Computed values

Calculations on strontium zirconate (Pnma, orthorhombic) with DFT (r2SCAN) yield an e⁻ polaron eff. mass of 1.4 m_e.